Simulation summary

alpha-quartz silicon dioxide (P3_221), complex of Si-site C and Si-site P, charge +1, atom: P with 4 O at 1.47 to 1.58 Å, part of the defect by PBEsol ΔSCF on r2SCAN geometries (remark: such values missed their lab check, which had only other elements) -> ΔE_B(P 2p) relative to P_Si (q = +1) -1.71 eV
β-silicon nitride (P6_3/m), complex of Si-site P and Si-site P, charge 0, atom: P with 3 N at 1.72 to 1.77 Å, part of the defect by HSE06 ΔSCF on r2SCAN geometries (remark: such values missed their lab check, which had only other elements) -> ΔE_B(P 2p) relative to P_Si (q = +1) -3.01 eV
α-aluminium oxide, O-site P, charge -1, atom: P with 4 Al at 2.09 to 2.16 Å, part of the defect by r2SCAN ΔSCF (remark: such values missed their lab check, which had only other elements) -> ΔE_B(P 2p) relative to P_Al (q = +2) -11.24 eV, initial-state P 2p binding-energy shift with respect to the P_Al defect with charge +2 -11.11 eV, final-state relaxation contribution to the P 2p BE shift (reference: P on the Al sublattice at charge +2) -0.13 eV
wurtzite GaN (P63mc), P on N's site next to P on N's site, charge 0, atom: P with 4 Ga at 2.19 to 2.21 Å, part of the defect by PBEsol ΔSCF on r2SCAN geometries (remark: such values missed their lab check, which had only other elements) -> ΔE_B(P 2p) relative to P_Ga (q = +2) -5.73 eV
disilicon dinitride oxide (Si2N2O) (Cmc2_1), complex of O-site F and Si-site P, charge -2, atom: P with 2 N at 1.78 to 1.81 Å and 1 Si at 2.25 Å, part of the defect by HSE06 ΔSCF on r2SCAN geometries (remark: such values missed their lab check, which had only other elements) -> ΔE_B(P 2p) relative to P_Si (q = +1) -7.42 eV
4H-silicon carbide, complex of Si-site P and a C interstitial, 4H polytype, charge -1, on the Si site with 4 C at 1.89 to 1.90 Å, atom: P with 4 C at 1.62 to 1.83 Å, part of the defect by HSE06 ΔSCF on r2SCAN geometries (remark: such values missed their lab check, which had only other elements) -> ΔE_B(P 2p) relative to P_Si (q = +1) -2.07 eV
zinc blende SiGe, complex of Ge-site P and a H interstitial defect, an ordered alloy, charge 0, atom: P with 3 Si at 2.31 Å, part of the defect by r2SCAN ΔSCF (remark: such values missed their lab check, which had only other elements; one k-point can split like atoms by about 0.3 eV) -> ΔE_B(P 2p) relative to P_Ge (q = +1) -1.18 eV, initial-state P 2p binding-energy shift with respect to the P_Ge defect with charge +1 -1.22 eV, final-state relaxation contribution to the P 2p BE shift (reference: P on the Ge sublattice at charge +1) 0.04 eV
HfO2/InP(001) stack (In-terminated substrate), P atom (bonded to 4 In at 2.58 to 2.67 Å; 1.8 Å into the InP from the interface) in a stack by PBEsol ΔSCF on HSE06 geometries (remark: atoms' shifts narrowly missed their lab check; one small model of the interface) -> core-level shift (CLS) of P 2p from its mean binding energy at interior sites of the InP 0.06 eV, initial-state contribution to the P 2p core-level shift relative to the mean line inside the InP 0.14 eV, electronic relaxation contribution to the P 2p BE shift from the average over interior phosphorus atoms of the InP -0.08 eV
cubic indium(III) phosphide (F-43m), In-site Zr, charge +1, atom: P with 1 Zr at 2.53 Å and 3 In at 2.60 Å, 2.5 Å from the defect by r2SCAN ΔSCF (remark: such values missed their lab check, which had only other elements; one k-point can split like atoms by about 0.3 eV) -> P 2p core-level shift (CLS) referenced to the ideal bulk crystal 0.20 eV, initial-state term of ΔE_B(P 2p) (defective minus perfect crystal) 0.13 eV, final-state relaxation contribution to the P 2p BE shift from the perfect-lattice value 0.07 eV
3C-gallium(III) phosphide, antisite P on the Ga sublattice, charge 0, atom: P with 3 P at 2.22 Å, part of the defect by HSE06 ΔSCF on r2SCAN geometries (remark: such values missed their lab check, which had only other elements) -> P 2p core-level shift (CLS) referenced to the ideal bulk crystal 1.35 eV
In0.5Ga0.5As coherently grown on (001)-oriented InP, P atom (bonded to 4 In at 2.55 to 2.56 Å; 8.2 Å into the InP from the interface) in a stack by r2SCAN ΔSCF on HSE06 geometries (remark: atoms' shifts narrowly missed their lab check; one small model of the interface; the alloy is an ordered stand-in) -> core-level shift (CLS) of P 2p from its mean binding energy at interior sites of the InP 0.00 eV
diamond-cubic Ge (Fd-3m), P on Ge's site next to interstitial F, at the measured lattice, charge 0, atom: P with 4 Ge at 2.40 to 2.62 Å, part of the defect by HSE06 ΔSCF on r2SCAN geometries (remark: such values missed their lab check, which had only other elements; one k-point can split like atoms by about 0.3 eV) -> ΔE_B(P 2p) relative to P_Ge (q = +1) -0.60 eV